When the reaction [C4H9S]* + HfCl4 → Cl* + [C4H9S]HfCl3 at a full inhibitor layer of butanethiol (bound by BuSH + OH* → C4H9S* + H2O; 3.8 per nm²), less one molecule per cell, on monoclinic HfO₂(-111) hydroxylated to 2.3 OH/nm² at terminal sites and 2.3 OH/nm² at bridging sites (1.31 nm² cell, gas at 10 Pa) is calculated with transition-state theory on rev-vdW-DF2//r2SCAN+rVV10 (remark: not checked against measurements; no saddle was found; the adsorbed product is only the whole precursor, with a bridging ligand; the products lie above the transition state; with estimated vibrations), the base-10 logarithm of the per-site net rate in s⁻¹ at 150 °C, assuming no competing reactions is -4.0, the base-10 logarithm of the per-site net rate in s⁻¹ at 250 °C, assuming no competing reactions is 0.7 and the base-10 logarithm of the per-site net rate in s⁻¹ at 350 °C, assuming no competing reactions is 2.2.
We ran transition-state theory on r2SCAN+rVV10 on the reaction Ru(acac)(CO)2* + H2 → RuH(CO)2* + Hacac on TiN(111), with a full layer of O in the places of the next N, and H on one O in three, carrying the product of O-H* + Ru(acac)2(CO)2 → O-Ru(acac)(CO)2* + Hacac (1.62 nm² cell, gas at 10 Pa) (remark: not checked against measurements; the precursor's own reaction is doubtful) and found that its Arrhenius activation energy E_a with the adsorbed state as initial state, T = 250 °C is 1.14 eV, its log10 of the prefactor of the reaction from the adsorbed state in s⁻¹ at 250 °C is 10.2, its base-10 logarithm of the unimolecular rate constant from the adsorbed state in s⁻¹ at 250 °C is -0.8, its log10 of the backward rate constant (s⁻¹) at 250 °C is 8.6 and its log10 of the reaction probability per impingement at T = 250 °C is -13.7.